First-principles data

| crystal | system | theory | remark | transition-state energy (relative to the separated reactants) [eV] | activation barrier (from the adsorbed state) [eV] | shift of the transition-state energy by the inhibitor (inhibited less uninhibited surface, each at its best site) [eV] |
|---|---|---|---|---|---|---|
| amorphous SiO2 with 4.1 OH per nm² | reaction O-H* + Ru(tmm)(CO)3 → O-Ru(CO)3(tmm·H)* (Ru(tmm)(CO)3 = tricarbonyl(trimethylenemethane)ruthenium) at a full inhibitor layer of butyl(dimethylamino)dimethylsilane (bound by SiMe2(nBu)(NMe2) + H* → SiC6H15* + C2H7N; 2.1 per nm²), less one molecule per cell,, 1.45 nm² cell | optB88-vdW//r²SCAN+rVV10 | not checked against measurements; from a constrained structure, not a true saddle; one patch of a glass that a learned potential made; the slab has a lower form | 0.37 | 1.25 | 0.47 |